Formula, Space group, Case, Theory, Remark, Substitution energy [eV]
Zr6FeSb2, P31m, "Sc atom occupying a Zr lattice site (14-fold site), sublattice concentration 1/18", MS-PBEl, doubtful: it includes the strain energy of another functional's geometry, 0.19
LaTi2Rh2, I4/mmm, "Ba atom occupying a La lattice site, sublattice concentration 1/5", HSE06, -, 1.42
MgSeO4, Pnma, "H atom occupying an O lattice site (site 3 of 3), sublattice concentration 1/32", r2SCAN+D4, -, 3.63
Mg2IrZn2, C2/c, "In atom occupying a Zn lattice site, sublattice concentration 1/12", HSE06, doubtful: it includes the strain energy of another functional's geometry, 0.25
Co3Si, P63/mmc, "Mg atom occupying a Si lattice site, sublattice concentration 1/6", HSE06, doubtful: it includes the strain energy of another functional's geometry, -8.78
Y6PdCu5, Cmmm, "Pt atom occupying a Cu lattice site (site 2 of 3), sublattice concentration 1/15", PBEsol, -, -1.98
CoGaB2O6, R-3, "Sn atom occupying a Ga lattice site, sublattice concentration 1/4", HSE06, doubtful: it includes the strain energy of another functional's geometry, 0.64
CaZn4Ge3, P4/mmm, "Ga atom occupying a Ge lattice site (5-fold site), sublattice concentration 1/12", rMS-RPBEl, doubtful: it includes the strain energy of another functional's geometry, -0.24
Cr4ZnC2P, P-6m2, "In atom occupying a Zn lattice site, sublattice concentration 1/4", PET-OMat-S (machine-learned potential), -, 0.01
Sb4Te3, R-3m, "Fe atom occupying a Sb lattice site (site 2 of 4), sublattice concentration 1/32", rVV10, -, 1.07
Ti2GaC MAX phase, P63/mmc, "Mo substituting for Ti, 1 in 16", PBEsol, -, 0.64
YTl2InBr6, R3, "Cd substituting for In, 1 in 4", HSE06, doubtful: it includes the strain energy of another functional's geometry, 1.06
Cd3ZnSeTe3, Pmm2, "Al atom occupying a Cd lattice site (next to 1 Se and 3 Te), sublattice concentration 1/12", HSE06, doubtful: it includes the strain energy of another functional's geometry, 1.20
MoRu2Ni2, I4mm, "W substituting for Mo, 1 in 5", HSE06, -, 0.09
ZrMo2VS8, Imm2, "In atom occupying a Mo lattice site, sublattice concentration 1/4", r²SCAN, doubtful: it includes the strain energy of another functional's geometry, 4.38
AsP3, -, "Te substituting for As in a sheet, 1 in 12", r²SCAN, -, 1.27
ThMn12-type Be12Ti, -, "Hf atom occupying a Ti lattice site, sublattice concentration 1/4", PBEsol, -, -0.07
Cu2ZnSiSe4, Pmn21, "Cd atom occupying a Zn lattice site, sublattice concentration 1/4", r²SCAN, -, 0.17
CsAlCl4, Pnma, "S substituting for Cl (site 1 of 3), 1 in 32", PBEsol+D3(BJ), doubtful: it includes the strain energy of another functional's geometry, 2.95
TiPd6In, P4/mmm, "vanadium atom occupying a Ti lattice site, sublattice concentration 1/4", r2SCAN+rVV10, -, 1.68
AlB2-type TiB2, -, "Pb atom occupying a Ti lattice site, sublattice concentration 1/8", WC, doubtful: it includes the strain energy of another functional's geometry, 9.71
cinnabar-type HgSe, -, "Ge atom occupying a Se lattice site, sublattice concentration 1/12", SG4, doubtful: it includes the strain energy of another functional's geometry, 1.53
Zr3Sb4, I4/mmm, "Sc substituting for Zr (14-fold site), 1 in 15", PBEsol, -, -0.08
TaCo2Al, Fm-3m, "Ir substituting for Co, 1 in 16", HSE06, -, -1.20
ordered Mg0.5Hg0.5Te, I-42d, "As atom occupying a Te lattice site, sublattice concentration 1/20", MACE-MPA-0 (machine-learned potential), -, 1.01
Sr3Ga2Sn3, P21/m, "Zn substituting for Sn (9-fold site), 1 in 12", HSE06, -, 0.72
Sr5Au4Ge, P4/mmm, "La atom occupying a Sr lattice site (site 3 of 3), sublattice concentration 1/20", HSE06, doubtful, -0.46
CoIn6, P4/mmm, "Ga atom occupying an In lattice site (site 1 of 3), sublattice concentration 1/24", PBEsol, -, 0.04
V6RuCo, Pm-3, "Ir atom occupying a Co lattice site, sublattice concentration 1/4", r2SCAN+rVV10, -, -1.66
HfS3, P21/m, "Ce substituting for Hf, 1 in 12", optB88-vdW, doubtful: it includes the strain energy of another functional's geometry, -0.31
CaLa4Te5, I4/m, "P atom occupying a Te lattice site (next to 1 Ca and 5 La), sublattice concentration 1/15", MS-PBEl, doubtful: it includes the strain energy of another functional's geometry, -0.29
Cu2ZnSnSe3Te, Cm, "In atom occupying a Zn lattice site, sublattice concentration 1/4", HSE06, doubtful: it includes the strain energy of another functional's geometry, 0.96